| Formula | Space group | System | experiment | Method | Remark | Result |
|---|---|---|---|---|---|---|
| Ca2Si3O8 | C2/m | -0.5% biaxial strain in the (001) plane | - | HSE06 | - | energy at which optical absorption first reaches 10 per micrometre 8.093 eV; reflectance R at λ = 589 nm 6.677 %; 589 nm refractive index 1.697; optical constant k at λ = 589 nm 0.000; 193 nm refractive index 1.861; optical constant k at λ = 193 nm 0.000 |
| Cs4Ge2Cl4IBr3 | Amm2 | - | - | r2SCAN | doubtful: the k-mesh, or the interpolation on it, may be too coarse | energy at which optical absorption first reaches 10 per micrometre 2.126 eV; reflectance R at λ = 589 nm 20.85 %; 589 nm refractive index 2.608; optical constant k at λ = 589 nm 0.403 |
| TlPS3 | Immm | - | - | revPBE0 | - | energy at which optical absorption first reaches 10 per micrometre 4.355 eV; reflectance R at λ = 589 nm 15.66 %; 589 nm refractive index 2.310; optical constant k at λ = 589 nm 0.000; 193 nm refractive index 3.234; optical constant k at λ = 193 nm 1.411 |
| HgZn5S5Se | P3m1 | uniaxial strain ∥ [0001]: -2.4%, transverse dimensions constant | - | M11 | - | energy at which optical absorption first reaches 10 per micrometre 7.011 eV; reflectance R at λ = 589 nm 10.69 %; 589 nm refractive index 1.971; optical constant k at λ = 589 nm 0.000; 193 nm refractive index 2.281; optical constant k at λ = 193 nm 0.000 |
| In3Al2AsSb4 | C2 | - | - | sX-LDA | - | energy at which optical absorption first reaches 10 per micrometre 1.698 eV; reflectance R at λ = 589 nm 43.68 %; 589 nm refractive index 4.109; optical constant k at λ = 589 nm 1.755; 193 nm refractive index 0.813; optical constant k at λ = 193 nm 2.146 |
| AlB2N3 | P63mc | - | - | HSE06 | - | energy at which optical absorption first reaches 10 per micrometre 6.981 eV; reflectance R at λ = 589 nm 12.36 %; 589 nm refractive index 2.085; optical constant k at λ = 589 nm 0.000; 193 nm refractive index 2.493; optical constant k at λ = 193 nm 0.000 |
| SnTe | P63/mmc | wurtzite starting geometry | SnTe (rock salt, Fm-3m): refractive index 6.5 (300 K) | LDA | - | energy at which optical absorption first reaches 10 per micrometre 0.829 eV; reflectance R at λ = 589 nm 51.97 %; 589 nm refractive index 3.428; optical constant k at λ = 589 nm 2.990; 193 nm refractive index 1.379; optical constant k at λ = 193 nm 1.777 |
| Pb3ZnTe4 | P-43m | - | - | HSEsol | - | energy at which optical absorption first reaches 10 per micrometre 1.899 eV; reflectance R at λ = 589 nm 38.38 %; 589 nm refractive index 3.927; optical constant k at λ = 589 nm 1.103; 193 nm refractive index 0.867; optical constant k at λ = 193 nm 1.711 |
| BaTaSbO6 | P312 | - | - | PBEsol | - | energy at which optical absorption first reaches 10 per micrometre 3.980 eV; reflectance R at λ = 589 nm 12.23 %; 589 nm refractive index 2.075; optical constant k at λ = 589 nm 0.000; 193 nm refractive index 1.823; optical constant k at λ = 193 nm 0.641 |
| KAlSe2 | I4/mcm | (001) in-plane biaxial strain of +2.4%, no out-of-plane cell relaxation | - | HSE06 | - | energy at which optical absorption first reaches 10 per micrometre 4.770 eV; reflectance R at λ = 589 nm 13.52 %; 589 nm refractive index 2.163; optical constant k at λ = 589 nm 0.000; 193 nm refractive index 2.574; optical constant k at λ = 193 nm 1.547 |
| BN | F-43m | - | refractive index 2.1 (zincblende) | revTPSS | - | energy at which optical absorption first reaches 10 per micrometre 9.139 eV; reflectance R at λ = 589 nm 13.66 %; 589 nm refractive index 2.172; optical constant k at λ = 589 nm 0.000; 193 nm refractive index 2.448; optical constant k at λ = 193 nm 0.000 |
| GaBr2 | C2/m | at 1.5 GPa | - | GW (G0W0 from r2SCAN) | - | energy at which optical absorption first reaches 10 per micrometre 4.828 eV; reflectance R at λ = 589 nm 11.44 %; 589 nm refractive index 2.022; optical constant k at λ = 589 nm 0.000; 193 nm refractive index 2.265; optical constant k at λ = 193 nm 0.671 |
| CoSnTe | P21/c | cell parameters taken from RhSnTe | - | sX-LDA | - | energy at which optical absorption first reaches 10 per micrometre 0.656 eV; reflectance R at λ = 589 nm 51.99 %; 589 nm refractive index 4.148; optical constant k at λ = 589 nm 2.839; 193 nm refractive index 0.997; optical constant k at λ = 193 nm 1.953 |
| Fr2TeCl6 | Fm-3m | (110) in-plane biaxial strain of +2.4%, no out-of-plane cell relaxation | - | PBEsol | - | energy at which optical absorption first reaches 10 per micrometre 2.960 eV; reflectance R at λ = 589 nm 14.71 %; 589 nm refractive index 2.244; optical constant k at λ = 589 nm 0.000; 193 nm refractive index 1.436; optical constant k at λ = 193 nm 0.145 |
| LiAsO2 | P4/nmm | - | - | DD-RSH-CAM | - | energy at which optical absorption first reaches 10 per micrometre 1.938 eV; reflectance R at λ = 589 nm 29.11 %; 589 nm refractive index 3.007; optical constant k at λ = 589 nm 0.954; 193 nm refractive index 1.510; optical constant k at λ = 193 nm 1.292 |
| VInF3 | Pm-3m | - | - | HSE06 | - | energy at which optical absorption first reaches 10 per micrometre 4.862 eV; reflectance R at λ = 589 nm 9.862 %; 589 nm refractive index 1.916; optical constant k at λ = 589 nm 0.000; 193 nm refractive index 1.983; optical constant k at λ = 193 nm 1.229 |
| ScSiIO6 | P312 | - | - | PBEsol | - | energy at which optical absorption first reaches 10 per micrometre 2.059 eV; reflectance R at λ = 589 nm 35.49 %; 193 nm refractive index 1.466; optical constant k at λ = 193 nm 1.559; wavenumber of the lowest-lying optical phonon at the Brillouin zone centre (negative if imaginary) -140.4 cm^-1 |
| Li2AgF3 | P-3m1 | pressure: 6 GPa | - | PBEsol | - | energy at which optical absorption first reaches 10 per micrometre 3.800 eV; reflectance R at λ = 589 nm 9.864 %; 589 nm refractive index 1.916; optical constant k at λ = 589 nm 0.000; 193 nm refractive index 1.306; optical constant k at λ = 193 nm 0.673 |
| SrCa4MgO6 | C2/m | - | - | r2SCAN | - | energy at which optical absorption first reaches 10 per micrometre 4.886 eV; reflectance R at λ = 589 nm 9.777 %; 589 nm refractive index 1.910; optical constant k at λ = 589 nm 0.000; 193 nm refractive index 2.185; optical constant k at λ = 193 nm 0.634 |
| Pb2HgO2Cl2 | C2/m | +2.4% biaxial strain parallel to (010) | - | SCAN | - | energy at which optical absorption first reaches 10 per micrometre 3.421 eV; reflectance R at λ = 589 nm 16.91 %; 589 nm refractive index 2.397; optical constant k at λ = 589 nm 0.000; 193 nm refractive index 2.126; optical constant k at λ = 193 nm 1.362 |
| MnZr3O8 | R-3m | - | - | rev-vdW-DF2 | - | energy at which optical absorption first reaches 10 per micrometre 2.307 eV; reflectance R at λ = 589 nm 28.53 %; 589 nm refractive index 3.277; optical constant k at λ = 589 nm 0.222; 193 nm refractive index 2.370; optical constant k at λ = 193 nm 1.387 |
| RhBiSe | P213 | at 3 GPa | - | PBEsol | - | energy at which optical absorption first reaches 10 per micrometre 0.915 eV; reflectance R at λ = 589 nm 53.83 %; 589 nm refractive index 3.993; optical constant k at λ = 589 nm 3.109; 193 nm refractive index 1.535; optical constant k at λ = 193 nm 1.702 |
| zinc-blende MgSe | - | (001) in-plane biaxial strain of +3%, no out-of-plane cell relaxation | unstrained MgSe (phase not stated): refractive index 2.42 (at 589 nm) | r2SCAN | - | energy at which optical absorption first reaches 10 per micrometre 4.224 eV; reflectance R at λ = 589 nm 14.30 %; 589 nm refractive index 2.216; optical constant k at λ = 589 nm 0.000; 193 nm refractive index 1.831; optical constant k at λ = 193 nm 1.421 |
| PbGe3Te4 | R3m | pressure: 1 GPa | - | HSE06 | - | energy at which optical absorption first reaches 10 per micrometre 1.363 eV; reflectance R at λ = 589 nm 56.82 %; 589 nm refractive index 5.261; optical constant k at λ = 589 nm 3.089; 193 nm refractive index 1.214; optical constant k at λ = 193 nm 2.245 |
| In4PAs2Sb | I-4 | - | - | r2SCAN | - | energy at which optical absorption first reaches 10 per micrometre 1.732 eV; reflectance R at λ = 589 nm 39.32 %; 589 nm refractive index 3.942; optical constant k at λ = 589 nm 1.250; 193 nm refractive index 1.071; optical constant k at λ = 193 nm 2.352 |
| Mg3Al2P4 | C2/c | - | - | DD-PBE0 | - | energy at which optical absorption first reaches 10 per micrometre 3.356 eV; reflectance R at λ = 589 nm 26.42 %; 589 nm refractive index 3.115; optical constant k at λ = 589 nm 0.000; 193 nm refractive index 1.798; optical constant k at λ = 193 nm 2.862 |
| InGa6P4Sb3 | Cm | - | - | HSE06 | - | energy at which optical absorption first reaches 10 per micrometre 2.299 eV; reflectance R at λ = 589 nm 35.31 %; 589 nm refractive index 3.905; optical constant k at λ = 589 nm 0.301; 193 nm refractive index 1.378; optical constant k at λ = 193 nm 2.837 |
| GeH4 | I-43m | - | - | rev-vdW-DF2 | - | energy at which optical absorption first reaches 10 per micrometre 6.159 eV; reflectance R at λ = 589 nm 6.546 %; 589 nm refractive index 1.688; optical constant k at λ = 589 nm 0.000; 193 nm refractive index 3.012; optical constant k at λ = 193 nm 0.557 |
| Ba3ZnAs2O | P4/mmm | - | - | mTASK | - | energy at which optical absorption first reaches 10 per micrometre 3.045 eV; reflectance R at λ = 589 nm 16.25 %; 589 nm refractive index 2.350; optical constant k at λ = 589 nm 0.003; 193 nm refractive index 1.940; optical constant k at λ = 193 nm 1.061 |
| CsLi3Ta4S12 | Im-3 | - | - | TPSSh | - | energy at which optical absorption first reaches 10 per micrometre 0.652 eV; reflectance R at λ = 589 nm 42.74 %; 589 nm refractive index 3.722; optical constant k at λ = 589 nm 1.925; 193 nm refractive index 1.670; optical constant k at λ = 193 nm 0.939 |
| Ca2TiO4 | I4/mmm | - | - | HSE06 | - | energy at which optical absorption first reaches 10 per micrometre 4.651 eV; reflectance R at λ = 589 nm 12.75 %; 589 nm refractive index 2.111; optical constant k at λ = 589 nm 0.000; 193 nm refractive index 2.175; optical constant k at λ = 193 nm 0.786 |
| YInC3N6 | Cm | - | - | HSE06 | - | energy at which optical absorption first reaches 10 per micrometre 4.260 eV; reflectance R at λ = 589 nm 13.81 %; 589 nm refractive index 2.183; optical constant k at λ = 589 nm 0.000; 193 nm refractive index 2.474; optical constant k at λ = 193 nm 0.880 |